Crystal	Space group	Case	Theory	WF [eV]
Sr2N2Cl(010) surface	C2/c	film 6.1 angstroms in thickness	DFT (LDA)	1.43